Calculated properties

With r²SCAN, we obtain for amorphous La–Ti–Hf–O (15.8 at.% La, 12.6 at.% Ti, 7.6 at.% Hf and 64 at.% O) (remark: a learned potential made the glass) a static dielectric constant of 21.9.
With r²SCAN+rVV10, we obtain for amorphous In–Ga–O (26.4 at.% In, 13.6 at.% Ga and 60 at.% O) (remark: a learned potential made the glass) a gravimetric density of 6.400 g/cm^3, a Young's modulus (Y) of 115 GPa, an average cation coordination of 5.28, a mean bond length ⟨d⟩ of 2.081 Å and a ΔEf of -1.86 eV/atom.
With r²SCAN, we obtain for amorphous Al53Ba35Mg12 oxide (remark: a learned potential made the glass) a static dielectric constant of 11.1.
Calculations on amorphous GeTeSe (atomic ratio Ge:Te:Se = 5:77:18) with r²SCAN+rVV10 (remark: a learned potential made the glass) yield a gravimetric density of 5.489 g/cm^3, a Young's modulus (Y) of 17.7 GPa, an average number of nearest neighbors per atom of 2.25, a mean bond length ⟨d⟩ of 2.723 Å and a ΔEf of 0.0815 eV/atom.
With r²SCAN, we obtain for amorphous Hf50Si24Ba15Ti11 oxide (remark: a learned potential made the glass) a static dielectric constant of 13.6.
With r²SCAN, we obtain for amorphous Zn–Si–W–Sn–O (26.9 at.% Zn, 6.9 at.% Si, 4.5 at.% W, 2.4 at.% Sn and 59.2 at.% O) (remark: a learned potential made the glass) a static dielectric constant of 11.9.
Calculations on amorphous GeAsTeS (atomic ratio Ge:As:Te:S = 18:41:34.4:6.6) with r²SCAN+D3 (remark: a learned potential made the glass) yield a formation energy E_f of 0.0659 eV/atom.
Calculations on amorphous Al–Sr–O–N (30.7 at.% Al, 14.5 at.% Sr, 43.3 at.% O and 11.5 at.% N) with r²SCAN (remark: a learned potential made the glass) yield a static dielectric constant of 10.6.